rev-vdW-DF2 predicts that monoclinic Bi$_4$STe$_4$Se (#8) has an energy relative to the composition-weighted average of Bi$_4$STe$_5$ and Bi$_4$SSe$_5$ in their Cm forms of -7.517 meV/atom.